Computed values

formula & symmetry & theory & remark & CBM effective mass [mₑ] \\
\hline
monoclinic Mg6Te5Se & C2/m & vdW-DF-cx & doubtful & 0.23 \\
rhombohedral RbAlSbH & R3m & r2SCAN & - & 0.40 \\